DFT results

Sn$_4$Ba in Cmcm was studied in r2SCAN, where its unscreened Drude plasma frequency ħω_p equals 4.98 eV, its minimum unscreened plasma energy over polarizations equals 4.57 eV, its lowest bulk plasmon energy equals 11.99 eV, its plasmonic FOM (−Re ε/Im ε) at 633 nm equals 0.94, its solar absorptivity of the opaque material equals 26 % and its visible light transmittance of a 10 nm film equals 22 %.